Simulation summary

[PBEsol] Sb₂Si₂O₇ (C2/m) (remark: doubtful: it relaxed to a cell whose proportions differ from the given one's by over 8%): mean electronic dielectric constant ε_∞ = 4.440, mean long-wavelength refractive index = 2.107
[HISS] Mg2CdZn2Se5 (I-4m2), (100) surface, 8.2 Å film: calculated smallest direct gap = 3.207 eV
[LDA] SrAl₂H₂, (112̄0)-oriented slab, thickness ≈ 14 Å, Cl substituted for the outermost H: electronic DOS in a window of about ±0.2 eV centered on the Fermi energy = 0.195 states/eV per atom
[r2SCAN] Ru₂NiAl₂ (I4mm), (110)-oriented surface, 8.3 Å thick layer: average nearest-neighbour interatomic distance = 2.461 Å, distance between the top and bottom atomic planes of the slab = 6.449 Å, shortest nearest-neighbor distance = 2.412 Å